Computed values

AlB2-type zirconium diboride, electron transport / r²SCAN + spin-orbit coupling (remark: The undoped crystal's own electrons and holes change the coefficient by 10 μV/K or more up to 10²¹ per cm³ at 300 K, up to 10²¹ at 600 K and up to 10²¹ at 900 K, and the second set's often at heavier doping and lower temperature too. Those values hang on the overlap, and on giving electrons and holes the same relaxation time. r2SCAN can close a real gap. HSE06 gives these bands no gap) / highest power factor over relaxation time (300 K) 5.2 ×10¹⁰ W/(m K² s) / highest power factor over relaxation time (600 K) 21 ×10¹⁰ W/(m K² s) / highest power factor over relaxation time (900 K) 44 ×10¹⁰ W/(m K² s)
strontium germanate [C2/c, no. 15], mobile holes (h⁺) / HSE06 + spin-orbit coupling / highest power factor over relaxation time (300 K) 11 ×10¹⁰ W/(m K² s) / highest power factor over relaxation time (600 K) 14 ×10¹⁰ W/(m K² s) / highest power factor over relaxation time (900 K) 15 ×10¹⁰ W/(m K² s)
KSnSb [P63mc], holes / HSE06 + spin-orbit coupling / highest power factor over relaxation time (300 K) 2.9 ×10¹⁰ W/(m K² s) / highest power factor over relaxation time (600 K) 8.9 ×10¹⁰ W/(m K² s) / highest power factor over relaxation time (900 K) 16 ×10¹⁰ W/(m K² s)
Ba2ZrTiO6 [Fm-3m, no. 225], electron transport / r²SCAN + spin-orbit coupling / highest power factor over relaxation time (300 K) 28 ×10¹⁰ W/(m K² s) / highest power factor over relaxation time (600 K) 68 ×10¹⁰ W/(m K² s) / highest power factor over relaxation time (900 K) 100 ×10¹⁰ W/(m K² s)
barium oxychloride [P63mc, no. 186], mobile holes (h⁺) / HSE06 + spin-orbit coupling (remark: The holes are so heavy that they may hop rather than move in bands, which the calculation assumes) / highest power factor over relaxation time (300 K) 6.0 ×10¹⁰ W/(m K² s) / highest power factor over relaxation time (600 K) 5.0 ×10¹⁰ W/(m K² s) / highest power factor over relaxation time (900 K) 3.9 ×10¹⁰ W/(m K² s)
La2BiCuS5 [Pnma, no. 62], mobile holes (h⁺) / r²SCAN + spin-orbit coupling (remark: The undoped crystal's own electrons and holes change the coefficient by 10 μV/K or more up to 10¹⁸ per cm³ at 900 K, and the second set's often at heavier doping and lower temperature too. Those values hang on the gap, and on giving electrons and holes the same relaxation time. r2SCAN usually makes a gap too narrow. HSE06 gives these bands a gap of 1.56 eV) / highest power factor over relaxation time (300 K) 6.9 ×10¹⁰ W/(m K² s) / highest power factor over relaxation time (600 K) 13 ×10¹⁰ W/(m K² s) / highest power factor over relaxation time (900 K) 16 ×10¹⁰ W/(m K² s)
gallium monoxide [P41212, no. 92], electron transport / HSE06 + spin-orbit coupling / highest power factor over relaxation time (300 K) 18 ×10¹⁰ W/(m K² s) / highest power factor over relaxation time (600 K) 43 ×10¹⁰ W/(m K² s) / highest power factor over relaxation time (900 K) 58 ×10¹⁰ W/(m K² s)
BaPt(SO4)2 [C2/m, no. 12], electron transport / r²SCAN + spin-orbit coupling / highest power factor over relaxation time (300 K) 20 ×10¹⁰ W/(m K² s) / highest power factor over relaxation time (600 K) 27 ×10¹⁰ W/(m K² s) / highest power factor over relaxation time (900 K) 31 ×10¹⁰ W/(m K² s)